Calculated properties

DFT (PBEsol) gives Al2B3N5 (I-4m2, tetragonal) (+1% biaxial strain in the (100) plane) an average volume per atom of 8 Å^3/atom.
rVV10 predicts that C5As4 (R3c, rhombohedral) has a second-order elastic constant C13 of 5.11 GPa, a second-order elastic constant C33 of 22.50 GPa, a second-order elastic constant C44 of 4.98 GPa and a Hill-averaged Poisson ratio of 0.368.
MACE-MPA-0+D3(BJ) (machine-learned potential) gives LuTaO4 (Cmc2_1, orthorhombic) a lowest q = 0 optical phonon frequency ν_opt (minus sign if imaginary) of 73.13 1/cm.
DFT (r2SCAN) predicts that NbRuCo2 (P4/mmm, tetragonal) (+1.5% shear strain between [001] and [110]) (remark: without LO-TO splitting) has a maximum zone-center phonon frequency (no LO-TO splitting) of 240 1/cm.